Crystal; Space group; Method; ρ_calc [g cm⁻³]; Energy relative to competing phases [meV/atom]; Cohesive energy of the solid [eV atom⁻¹]
CrSeI; Pmmn; r2SCAN+rVV10; 5.21; 5; 3.38